Calculations on P substituting for Cu at the (112)[1-10] symmetric tilt grain boundary in θ-CuAl2 (1.21 solute atoms per nm²) with r²SCAN (remark: not checked against measurements; may include another fault beside the boundary; a lower structure may exist) yield a segregation energy at the most favourable site relative to the corresponding bulk CuAl2 site, negative if bound of -0.15 eV.